1. Y2CoIr2Rh (C2/m): LDA near-Fermi-level density of states (DOS, window half-width ≈ 0.4 eV) 0.912 states/eV per atom, E_mix (ref. Y2Ir3Rh and Y2Co3Rh, both R-3m) -36.99 meV per atom